Task: estimate the r²SCAN+U result for calcium nickel cobalt fluoride (CaNiCoF6) (space group P4_2nm, no. 102).
Answer: other spins edge below the valence band top 0.82 eV and other spins edge above the conduction band bottom 0.22 eV

Q: What does r²SCAN+rVV10 give for rubidium protactinium sulfide (Rb2Pa2S5) (space group Cmce, no. 64)?
A: The other spins edge below the valence band top is 1.70 eV and the other spins edge above the conduction band bottom is 0.04 eV.

Task: estimate the r²SCAN+U result for MgMn2(PO4)2F2 (space group P1).
Answer: other spins edge below the valence band top 0.86 eV and other spins edge above the conduction band bottom 2.04 eV

Q: What does r²SCAN+U give for thallium nickel gold oxide (TlNiAu2O6) (space group C2/c, no. 15)?
A: The other spins edge below the valence band top is 0.05 eV and the other spins edge above the conduction band bottom is 1.01 eV.

Task: estimate the r²SCAN+U result for yttrium chromium neptunium oxide (YCrNpO6) (space group P-31c, no. 163).
Answer: other spins edge below the valence band top 0.96 eV and other spins edge above the conduction band bottom 0.24 eV

Q: What does r²SCAN+rVV10 give for rubidium sodium neptunium sulfide (Rb2NaNp3S8) (space group Pc, no. 7)?
A: The other spins edge below the valence band top is 0.76 eV and the other spins edge above the conduction band bottom is 1.04 eV.

Task: estimate the r²SCAN+rVV10 result for potassium plutonium titanium selenide (K4Pu3TiSe8) (space group R-3m, no. 166).
Answer: other spins edge below the valence band top 1.30 eV and other spins edge above the conduction band bottom 0.58 eV

Q: What does DFT-r2SCAN give for LuCm3V4O16 (space group C222)?
A: The other spins edge below the valence band top is 0.17 eV and the other spins edge above the conduction band bottom is 0.05 eV.

Task: estimate the r²SCAN+U result for uranium niobium oxide (UNb3O10) (space group Fddd, no. 70).
Answer: other spins edge below the valence band top 1.45 eV and other spins edge above the conduction band bottom 0.01 eV

Task: estimate the DFT-r2SCAN result for Eu(HF2)2 (space group Fddd).
Answer: other spins edge below the valence band top 7.30 eV and other spins edge above the conduction band bottom 0.31 eV

Q: What does r²SCAN+U give for titanium vanadium oxide (TiV3O8) (space group P1, no. 1)?
A: The other spins edge below the valence band top is 2.18 eV and the other spins edge above the conduction band bottom is 0.84 eV.

Task: estimate the DFT-r2SCAN result for sodium calcium technetium oxide (Na3Ca2TcO6) (space group C2/m, no. 12).
Answer: other spins edge below the valence band top 1.62 eV and other spins edge above the conduction band bottom 0.77 eV

Q: What does r²SCAN+U give for ZnVO3 (space group P-1)?
A: The other spins edge below the valence band top is 1.87 eV and the other spins edge above the conduction band bottom is 0.62 eV.

Task: estimate the r²SCAN+rVV10 result for C34H24F6MnN4O8 (space group P-1, no. 2).
Answer: other spins edge below the valence band top 1.39 eV and other spins edge above the conduction band bottom 0.04 eV

Q: What does r²SCAN+U+rVV10 give for K2Ni(CO3)2·4H2O (space group P2_1/c, no. 14)?
A: The other spins edge below the valence band top is 0.41 eV and the other spins edge above the conduction band bottom is 0.58 eV.

Task: estimate the r²SCAN+rVV10 result for C32H30CoN2O10 (space group P-1, no. 2).
Answer: other spins edge below the valence band top 0.54 eV and other spins edge above the conduction band bottom 0.41 eV

Q: What does r²SCAN+rVV10 give for rubidium europium iodide (RbEu2I5) (space group P2_1/c, no. 14)?
A: The other spins edge below the valence band top is 2.44 eV and the other spins edge above the conduction band bottom is 0.43 eV.

Task: estimate the DFT-r2SCAN result for Eu2(CO3)3 (space group C2, no. 5).
Answer: other spins edge below the valence band top 0.42 eV and other spins edge above the conduction band bottom 4.00 eV

Task: estimate the r²SCAN+rVV10 result for C12H12FeO6 (space group P2_1/c, no. 14).
Answer: other spins edge below the valence band top 1.50 eV and other spins edge above the conduction band bottom 0.12 eV

Q: What does r²SCAN+U+rVV10 give for MnTiF6·6H2O (space group R-3, no. 148)?
A: The other spins edge below the valence band top is 2.32 eV and the other spins edge above the conduction band bottom is 0.01 eV.

Task: estimate the r²SCAN+U result for MnOsSb2O6 (space group P2_1/c, no. 14).
Answer: other spins edge below the valence band top 0.41 eV and other spins edge above the conduction band bottom 1.39 eV

Task: estimate the r²SCAN+U result for sodium cobalt protactinium oxide (Na4Co3PaO8) (space group C2/m, no. 12).
Answer: other spins edge below the valence band top 0.31 eV and other spins edge above the conduction band bottom 1.89 eV

Task: estimate the r²SCAN+U+rVV10 result for potassium lead manganese chloride (KPbMnCl6) (space group C2/c, no. 15).
Answer: other spins edge below the valence band top 0.20 eV and other spins edge above the conduction band bottom 2.65 eV

Q: What does r²SCAN+U give for Cs2NpO2Cl4 (dicesium neptunyl tetrachloride) (space group C2/m, no. 12)?
A: The other spins edge below the valence band top is 0.04 eV and the other spins edge above the conduction band bottom is 0.55 eV.

Task: estimate the r²SCAN+U result for lithium neptunium oxide (LiNp4O12) (space group P-1, no. 2).
Answer: other spins edge below the valence band top 0.65 eV and other spins edge above the conduction band bottom 0.06 eV

Q: What does r²SCAN+U give for sodium manganese chromium oxide (Na2MnCr2O6) (space group C2/m, no. 12)?
A: The other spins edge below the valence band top is 0.05 eV and the other spins edge above the conduction band bottom is 0.86 eV.

Q: What does DFT-r2SCAN give for NaGdP2S6 (space group P-1, no. 2)?
A: The other spins edge below the valence band top is 0.02 eV and the other spins edge above the conduction band bottom is 0.26 eV.

Task: estimate the r²SCAN+U result for SrMgVF6 (space group P-31c).
Answer: other spins edge below the valence band top 5.22 eV and other spins edge above the conduction band bottom 0.23 eV

Task: estimate the r²SCAN+U result for cesium cobalt oxide (Cs3CoO4) (space group Pnma, no. 62).
Answer: other spins edge below the valence band top 0.19 eV and other spins edge above the conduction band bottom 0.44 eV

Task: estimate the DFT-r2SCAN result for barium gadolinium tungsten oxide (Ba6Gd2W3O18) (space group R-3m, no. 166).
Answer: other spins edge below the valence band top 0.14 eV and other spins edge above the conduction band bottom 0.02 eV

Task: estimate the r²SCAN+U result for sarcopside-type cobalt orthophosphate.
Answer: other spins edge below the valence band top 0.07 eV and other spins edge above the conduction band bottom 0.18 eV

Task: estimate the r²SCAN+rVV10 result for C6H4Cl2CuN2 (space group P2_1/c, no. 14).
Answer: other spins edge below the valence band top 0.14 eV and other spins edge above the conduction band bottom 1.15 eV